K<sub>2</sub>WOCl<sub>5</sub> in I4mm by r2SCAN+U+rVV10 → mean Bader basin volume (K) 21.5 Å³, mean Bader basin volume (W) 11.5 Å³, mean Bader basin volume (O) 19.8 Å³, mean Bader basin volume (Cl) 29.6 Å³
ErCoGa in Pnma by r²SCAN → mean Bader basin volume (Er) 16.2 Å³, mean Bader basin volume (Co) 17.2 Å³, mean Bader basin volume (Ga) 19.2 Å³